DFT results

Q: What does PET-OMAD-S (machine-learned potential) give for Sn2InPd3 (P-6m2, #187)?
A: The configurational energy relative to the ordered P6/mmm structure containing 60% unlike pairs is 36.63 meV per atom.